When Cu3SbTe4 (space group I-42m) is calculated with HISS, the theoretical bandgap energy is 0.00 eV.

When Tl2PdF6 (space group Fm-3m) (-2.25% axial strain in the [110] direction) is calculated with HSE03, the theoretical bandgap energy is 2.67 eV.